Calculated properties

* Cu1 Ge2 Pt1 Sr1 (100) surface (space group I-4m2, tetragonal), 8.6 Å thick: HISS calculated energy band gap 0.00 eV
* ordered Rb<sub>2</sub>Al<sub>1.5</sub>In<sub>1.5</sub> (space group Imm2, orthorhombic): PBEsol+D3(BJ) calculated energy band gap 0.00 eV